First-principles data

Crystal, Symmetry, System, Theory, Result
tetragonal Rb2TiClBr5, I4mm, -, r2SCAN, median photon energy of the optical transitions 6.044 eV
hexagonal YRu3AlSn, P6/mmm, -, HSE06, DOS within ~0.4 eV of EF 0.608 states/eV per atom
monoclinic BaSiP2O8, C2/m, "biaxial ε∥ = -1.6%, (001) plane", HSE06, computed energy gap 7.43 eV
BaTi2AlO6, Cm, -, optB88-vdW, highest spin moment of any atom 0.681 μ_B